| Compound | Space group | Case | Functional | Remark | Result |
|---|---|---|---|---|---|
| Ru | P63/mmc | cleavage through a sheet of Ga on Ru sites in the (0001) plane, 3.95 Ga per nm² or 1 per 4 primitive cells of the plane, neutral cell, cut between atomic planes 2.13 Å apart, with Ga on the relaxed surface after cleaving | r²SCAN | r2SCAN probably overstates the clean faces' magnetism | q$_{Bader}$(Ga) 0.28 e; nearest Ga–Ru separation 2.716 Å; Ga height above the topmost host atom 0.25 Å |
| Ta$_{5}$N$_{6}$ | P6$_{3}$/mcm | Ga$_\text{i}$ migration | r²SCAN | - | Bader charge on Ga in the most stable configuration 1.67 e; magnetic moment of Ga in the lowest-energy state 0 μB; ground-state relaxation volume 5.6 Å³; minimum Ga-N distance in the ground state 2.09 Å |
| wurtzite gallium nitride | - | rhodium atom occupying a gallium lattice site, charge +2, atom: Ga with 4 N at 1.92 to 2.02 Å, 3.2 Å from the defect | r²SCAN | - | net Bader charge on Ga in the ground state 1.61 e; change in Ga Bader charge relative to the perfect crystal 0.00 e |
| zincblende gallium arsenide | - | complex formed by an arsenic-on-gallium antisite defect and an arsenic-on-gallium antisite defect, charge +2, atom: Ga with 4 As at 2.42 to 2.50 Å, 4.1 Å from the defect | r²SCAN | - | net Bader charge on Ga in the ground state 0.67 e; change in Ga Bader charge relative to the perfect crystal 0.00 e |
| beta-gallium oxide | C2/m | complex formed by a carbon atom occupying an oxygen lattice site and a sulfur atom occupying an oxygen lattice site, charge 0, on the O site with 3 Ga at 1.84 to 1.94 Å, atom: Ga with 5 O at 1.95 to 2.26 Å and 1 C at 1.98 Å, 2.0 Å from the defect | r²SCAN | - | net Bader charge on Ga in the ground state 1.81 e; change in Ga Bader charge relative to the perfect crystal -0.19 e |
| an extra Ga atom in amorphous Ti47N33O20 | - | relaxed from the largest voids, mean over sites | r²SCAN | a learned potential made the glass | Bader charge of Ga at the saddle point of the lowest-barrier hop 0.05 e; V$_{Bader}$(Ga) at the lowest-barrier saddle point 17.4 Å³; magnetic moment of Ga at the saddle point of the jump with the lowest migration barrier 0 μB; nearest-neighbor distance of Ga at the saddle point of the lowest-barrier hop 2.04 Å |
| amorphous InGaZnO$_{4}$ bearing 6.9 OH groups per square nanometer | - | surface Ga atom (bonded to 3 O, and to N of the adsorbate; 1.3 Å below the adsorbate-free surface's top heavy atom) beside the adsorbed product of the step O-Sn(iPr)(NMe2)2* + H2O → O-Sn(iPr)(NMe2)(OH)* + HNMe2 (earlier: Sn(iPr)(NMe2)3 binds at O-H and loses NMe2 as HNMe2), surface coverage 0.86 nm⁻² | r2SCAN on r2SCAN+rVV10 geometries | one small patch, and a learned potential made the glass; the surface is metastable, as it has a lower form; the product may have lower forms | net Bader charge of the gallium atom in the ground state 1.84 e; final-state partial charge on Ga from Bader analysis, including the charge of the core hole 2.21 e |
| IrSi (iridium monosilicide) | Pnma | Ga$_\text{i}$ migration, lattice constants ordered as b < a < c | r²SCAN | - | Bader charge on Ga in the most stable configuration 0.63 e; magnetic moment of Ga in the lowest-energy state 0 μB; ground-state relaxation volume 15.8 Å³; minimum Ga-Si distance in the ground state 2.37 Å; minimum Ga-Ir distance in the ground state 2.43 Å |
| Ge(100)-(2×1), with one H on each dimer atom | - | Ga atom (in C2H6Ga; bonded to 2 C, and to Ge of the surface) of the adsorbed product of the step Ge-H* + GaMe3 → Ge-GaMe2* + CH4, coverage 0.78 per nm² | r2SCAN on r2SCAN+rVV10 geometries | the product may have lower forms | net Bader charge of the gallium atom in the ground state 1.00 e; final-state partial charge on Ga from Bader analysis, including the charge of the core hole 1.03 e; screening electrons gained by the adsorbate with the core hole (Bader count, which overstates charge transfer) 0.65 |
| RuAl (ruthenium aluminide) | Pm$\bar{3}$m | gallium diffusion via vacancies, substituting for Al, as a complex with a vacant Al site | r²SCAN | a structure wasn't relaxed in its final electronic state | Q$_{B}$(Ga, TS) from Bader charge analysis 0.42 e; transition-state gallium magnetic moment 0 μB; relaxation volume at the saddle point 1.8 Å³; nearest gallium-ruthenium distance at the transition state 2.56 Å; nearest gallium-aluminum distance at the transition state 2.95 Å |
| NbB$_{2}$ (niobium diboride) | P6/mmm | gallium diffusion via vacancies, substituting for Nb, as a complex with a vacant Nb site | r²SCAN | - | Bader charge on Ga in the most stable configuration 0.77 e; magnetic moment of Ga in the lowest-energy state 0 μB; ground-state relaxation volume -1.3 Å³; minimum Ga-B distance in the ground state 2.03 Å |